Compound  Space group  Method  Bulk elastic modulus [GPa]
Mg2NF  R-3m, no. 166  DFT-PBEsol  100
Fe2Co2NiPt3  Fmmm, no. 69  EAM (force field)  198
PdPtSi2  Pmc21  DFT-PBEsol  183
TiSi3C4  Pmm2, no. 25  SevenNet-l3i5 (machine-learned potential)  182